Formula	Case	Functional	Remark	Partial charge of the reacting O atom at the transition state from Bader analysis [e]	Partial charge of the reacting Si atom at the transition state from Bader analysis [e]
amorphous SiO2 with 4.1×10¹⁴ OH/cm²	reaction O-H* + SiH2(NEt2)2 → O-SiH(NEt2)2* + H2 (SiH2(NEt2)2 = bis(diethylamino)silane), supercell area of 1.45 nm²	r2SCAN+rVV10	one patch of a glass that a learned potential made; the slab has a lower form	-1.56	3.08